[r2SCAN] amorphous InGaZnO4 of low density (5.24 g/cm³), In atom (neighbours O at 2.10, 2.15, 2.18, 2.27 and 2.33 Å; nearest metal Ga at 2.92 Å; 2.03 Å from the defect) at an O vacancy (charge +1; the missing O was bonded to 2 In and 1 Zn; nearest metals In at 2.0 Å, In at 2.0 Å, Zn at 2.2 Å, Zn at 3.1 Å and Ga at 3.1 Å) (remark: not checked against measurements; a learned potential made the glass; this method's Ga and In couplings were 30 to 70% too small in two measured radicals; the isotropic part lacks core polarization; this form is never the stable one in HSE06): isotropic hyperfine constant A_iso of ¹¹⁵In = 975 MHz, ¹¹⁵In HFCC (smallest-magnitude principal component) = 941 MHz, ¹¹⁵In hyperfine coupling tensor principal component (intermediate in magnitude) = 943 MHz, principal ¹¹⁵In hyperfine coupling constant of greatest magnitude = 1042 MHz
[HSE06 on r2SCAN geometries] amorphous 5:1:3 indium-gallium-zinc oxide, In atom (neighbours O at 2.13, 2.16, 2.16, 2.20, 2.24 and 2.25 Å; nearest metal Ga at 2.90 Å; 2.87 Å from the defect) at interstitial H (charge 0; as H on metal; nearest metals Zn at 1.7 Å, In at 2.7 Å, In at 2.9 Å, Zn at 2.9 Å and In at 3.5 Å) (remark: a learned potential made the glass; the structure isn't a minimum in HSE06; this method's Ga and In couplings were 30 to 70% too small in two measured radicals; the isotropic part lacks core polarization; this form is never the stable one in HSE06): isotropic hyperfine constant A_iso of ¹¹⁵In = -44.0 MHz, ¹¹⁵In HFCC (smallest-magnitude principal component) = -42.9 MHz, ¹¹⁵In hyperfine coupling tensor principal component (intermediate in magnitude) = -44.0 MHz, principal ¹¹⁵In hyperfine coupling constant of greatest magnitude = -45.3 MHz